## a Σ13(510) grain boundary in Mo with S in hole 1 and O in hole 2, in a 2-fold cell
DFT (r2SCAN) results
GB segregation energy E_seg per defect: -2.83 eV
specific grain-boundary energy: 0.17 J/m^2
grain boundary excess volume: 0.560 Å
specific resistance AR: 0.948 fΩ m²